DFT results

According to LDA, MnFe3In4 intermetallic (#123) (remark: doubtful: it relaxed to a cell whose proportions differ from the given one's by over 8%) has an elastic modulus C13 of 98.18 GPa, an elastic modulus C33 of 100.2 GPa, an elastic modulus C44 of 99.84 GPa, a highest spin moment of any atom of 2.688 μB, a MAE (positive for easy axis) of -0.008 meV/atom and a magnetocrystalline anisotropy constant K (K > 0 for an easy axis) of -0.083 MJ/m³. At the PBEsol level, MgSeTe2Zn2 (#156) shows an elastic modulus C13 of 30.52 GPa, an elastic modulus C33 of 90.98 GPa, an elastic modulus C44 of 15.74 GPa, a Poisson's ratio from the Hill-averaged bulk and shear moduli of 0.323, a longitudinal wave speed cL in a polycrystal of 3.874 km s⁻¹ and a polycrystalline shear wave velocity of 1.980 km s⁻¹. According to PBEsol, FeCoPd6 intermetallic (#123) has an elastic modulus C13 of 170.6 GPa, an elastic modulus C33 of 257.9 GPa, an elastic modulus C44 of 105.5 GPa, a highest spin moment of any atom of 3.196 μB, a MAE (positive for easy axis) of -0.046 meV/atom and a magnetocrystalline anisotropy constant K (K > 0 for an easy axis) of -0.527 MJ/m³. According to HSE06, Mg2InN (magnesium indium nitride) (#166) has an elastic modulus C13 of 13.56 GPa, an elastic modulus C33 of 111.8 GPa, an elastic modulus C44 of 12.79 GPa, a Poisson's ratio from the Hill-averaged bulk and shear moduli of 0.274, a longitudinal wave speed cL in a polycrystal of 5.088 km s⁻¹ and a polycrystalline shear wave velocity of 2.839 km s⁻¹. According to BEEF-vdW, RbZnP (rubidium zinc phosphide) (#187) has an elastic modulus C13 of 6.99 GPa, an elastic modulus C33 of 51.29 GPa, an elastic modulus C44 of 13.74 GPa, a Poisson's ratio from the Hill-averaged bulk and shear moduli of 0.214, a longitudinal wave speed cL in a polycrystal of 4.204 km s⁻¹ and a polycrystalline shear wave velocity of 2.537 km s⁻¹. At the r2SCAN level, Ti2MoIr2CoAl2 (P-4m2) (remark: doubtful) shows an elastic modulus C13 of 162.5 GPa, an elastic modulus C33 of 285.0 GPa, an elastic modulus C44 of 118.8 GPa, a highest spin moment of any atom of 1.314 μB, a Poisson's ratio from the Hill-averaged bulk and shear moduli of 0.299 and a longitudinal wave speed cL in a polycrystal of 5.729 km s⁻¹. At the r2SCAN level, Fe2PtNiN (iron platinum nickel nitride) (#123) shows an elastic modulus C13 of 156.2 GPa, an elastic modulus C33 of 386.6 GPa, an elastic modulus C44 of 90.43 GPa, a highest spin moment of any atom of 2.887 μB, a M_orb for the most magnetic atomic species of 0.049 μB and a Poisson's ratio from the Hill-averaged bulk and shear moduli of 0.358. According to SG4, KTaSe2 (potassium tantalum selenide) (#194) has an elastic modulus C13 of 33.79 GPa, an elastic modulus C33 of 132.8 GPa, an elastic modulus C44 of 40.30 GPa, a Poisson's ratio from the Hill-averaged bulk and shear moduli of 0.233, a longitudinal wave speed cL in a polycrystal of 4.171 km s⁻¹ and a polycrystalline shear wave velocity of 2.461 km s⁻¹.